Simulation summary

Calculations on PdV5TiTa (Immm) with PET-OMat-S (machine-learned potential) yield an E_form of -0.02 eV atom⁻¹.
With r²SCAN+SOC, we obtain for Ga4BP5 (R3m) an E_form of -0.36 eV atom⁻¹.
With r²SCAN+D3(BJ), we obtain for Ga3PAs2 (P-3m1) (remark: doubtful: it includes the strain energy of another functional's geometry) an E_form of -0.07 eV atom⁻¹.
Calculations on RhAgCuAl5 (P3m1) with WC (remark: doubtful: it includes the strain energy of another functional's geometry) yield an E_form of -0.31 eV atom⁻¹.
With HSE06, we obtain for CuV (P4/mmm) an E_form of 0.20 eV atom⁻¹.
With PET-OMat-S (machine-learned potential), we obtain for La2TeS (R-3m) an E_form of -1.88 eV atom⁻¹.
With PBEsol+D3, we obtain for BiCuAu2 (Fm-3m) (remark: doubtful: it includes the strain energy of another functional's geometry) an E_form of 0.15 eV atom⁻¹.
With rev-vdW-DF2, we obtain for In2B2P3As (P3m1) an E_form of 0.05 eV atom⁻¹.